DFT results

At the rMS-RPBEl level, the Ir6Al2B(111) surface [Fm-3m] (18.1-Å-thick slab) shows a density of states within about 0.2 eV of the Fermi level of 0.635 states/eV per atom.